PET-OMat-S (machine-learned potential) gives HgSiN2(11-20) surface in P3m1, no. 156 (4.7 Å film) (remark: doubtful: the cells may differ in a second way, such as a distortion that only some of them made, so their differences needn't come from the stated change) a surface energy of 0.02 J m⁻².